First-principles data

Zr₂Au [I4/mmm, no. 139], point defect Pt_Au, substituted fraction x = 1/9; SevenNet-l3i5 (machine-learned potential); substitution energy -0.68 eV
ordered MoS₁.₂₅Se₀.₇₅ [P3m1, no. 156], point defect Fe_Mo (site 3 of 4), substituted fraction x = 1/12; PBE+D3(BJ); substitution energy 2.91 eV
HfTiSe2Te2 [Pm], Sb substituting for Te (next to 1 Hf and 2 Ti), 1 in 8; r2SCAN (remark: doubtful: it includes the strain energy of another functional's geometry); substitution energy 1.35 eV
Ba₃SrNb₂O₉ [P-3m1, no. 164], point defect Ta_Nb, substituted fraction x = 1/4; MACE-MPA-0+D3(BJ) (machine-learned potential); substitution energy -1.20 eV
ordered PtTe₁.₇₅S₀.₂₅ [P3, no. 143], point defect Bi_Te (site 2 of 3), substituted fraction x = 1/21; PET-MAD-S 1.6 (machine-learned potential) (remark: doubtful: it includes the strain energy of another functional's geometry); substitution energy 0.02 eV
Sn₂GeSiO₈ [Cmm2, no. 35], point defect Sb_Sn (site 2 of 2), substituted fraction x = 1/4; LDA; substitution energy 2.42 eV
Pb₄SSe₂Te [Pmmm, no. 47], point defect P_S, substituted fraction x = 1/4; r2SCAN (remark: doubtful); substitution energy 1.89 eV
CdZnS2 [P3m1], Sb substituting for Zn (site 1 of 2), 1 in 8; SevenNet-l3i5 (machine-learned potential); substitution energy 1.90 eV
Ge [P-3m1, no. 164], point defect Ga_Ge, substituted fraction x = 1/36; PET-OMat-S (machine-learned potential); substitution energy 0.14 eV
beta-HGaO2 [Pmn21], Ge substituting for Ga, 1 in 8; r2SCAN; substitution energy 3.01 eV
cubic diamond (C), point defect B_C, substituted fraction x = 1/32; PBEsol; substitution energy 1.15 eV
ZrMoN₂ [P-6m2, no. 187], point defect O_N, substituted fraction x = 1/18; r2SCAN; substitution energy -1.07 eV
SnGe15 [P3m1], Sb substituting for Ge (site 5 of 15), 1 in 45; PBEsol; substitution energy 0.71 eV
HfSnO4 [Cmmm], N substituting for O (next to 1 Hf and 2 Sn), 1 in 16; PBE (remark: doubtful: it includes the strain energy of another functional's geometry); substitution energy 4.51 eV
Pb₂ZrTiO₆ [P4mm, no. 99], point defect F_O (next to 1 Zr), substituted fraction x = 1/18; r²SCAN+rVV10 (remark: doubtful: it includes the strain energy of another functional's geometry); substitution energy 0.42 eV
Ba₂IrO₄ [I4/mmm, no. 139], point defect P_O (next to 1 Ir), substituted fraction x = 1/20; PBEsol (remark: doubtful: it includes the strain energy of another functional's geometry); substitution energy 4.63 eV
ScAlCl6 [R-3], Ti substituting for Al, 1 in 4; PET-OMat-S (machine-learned potential); substitution energy -0.46 eV
Sc₂CdS₄ [I4₁/amd, no. 141], point defect Zn_Cd, substituted fraction x = 1/4; MACE-MPA-0 (machine-learned potential); substitution energy -0.18 eV
NbMoSe₄ [P-6m2, no. 187], point defect Te_Se (next to 3 Nb), substituted fraction x = 1/16; PBE+D3(BJ); substitution energy 0.78 eV
HfSeTe [P3m1, no. 156], point defect Sb_Se, substituted fraction x = 1/9; LDA (remark: doubtful: it includes the strain energy of another functional's geometry); substitution energy 2.05 eV
CoNi₄Si₁₀ [Immm, no. 71], point defect Zn_Ni (site 2 of 2), substituted fraction x = 1/8; r2SCAN; substitution energy 3.54 eV
Cd₃SSe₂ [Cm, no. 8], point defect As_S (site 1 of 2), substituted fraction x = 1/6; BLYP (remark: doubtful: it includes the strain energy of another functional's geometry); substitution energy 2.26 eV
PdCoIr₂Si₈ [Cmmm, no. 65], point defect Fe_Ir, substituted fraction x = 1/4; PET-OMat-S (machine-learned potential); substitution energy 0.48 eV
TaMoS₂Te₂ [P3m1, no. 156], point defect As_S (next to 3 Mo), substituted fraction x = 1/8; LDA (remark: doubtful: it includes the strain energy of another functional's geometry); substitution energy 1.58 eV